Computed values

Calculations on MnCr2GeSe6 (R3) with r2SCAN yield an energy of formation of -0.60 eV/atom.
With r²SCAN+U, we obtain for tetragonal InMnMgO₄ (P4₁22) a mean electron mass of 1.70 m_e.
With r²SCAN+rVV10, we obtain for Sn-119 Mossbauer data on triclinic SnCu₂TlCl₈ (P1̄) an isomer shift against CaSnO3 or SnO2 (Sn) of 0.78 mm/s, a quadrupole splitting (Sn) of 0.87 mm/s, a field gradient Vzz (Sn) of -10.3 ×10²¹ V/m² and a field gradient's asymmetry (Sn) of 0.41.
With r²SCAN+U, we obtain for trigonal PuYSrO₆ (P3̄1c) a mean Bader charge (Sr) of 1.70 e, a mean Bader charge (Y) of 2.23 e, a mean Bader charge (Pu) of 2.74 e and a mean Bader charge (O) of -1.11 e.
Calculations on tetragonal Zn₃AuAg₄Ba₂ (P4̄m2) with r2SCAN yield a wavelength (dip in reflectance) of 690 nm and a reflectance (dip in reflectance) of 63 %.
Calculations on CsTlWBr6 (P-31c) with r²SCAN+U+rVV10 yield a net moment of 0.22 μB/atom.
With r2SCAN, we obtain for orthorhombic Ir₂Mg₂Si (Immm) a shear modulus of 58.9 GPa, a Young's modulus of 155 GPa, a Poisson ratio of 0.31, a density of 9.25 g/cm³, a hydrostatic bulk modulus of 127 GPa and a universal anisotropy index of 1.0.
Calculations on tetragonal Cu₂ZrSc₃ (P4mm) with r2SCAN yield a plasma frequency of 2.85 eV, a rms Fermi velocity of 2.46 ×10⁵ m/s, a resistivity times mean free path of 17.0 ×10⁻¹⁶ Ω m², a lowest plasma frequency of 2.02 eV, a highest plasma frequency of 3.19 eV and a resistivity times mean free path along best axis of 14.2 ×10⁻¹⁶ Ω m².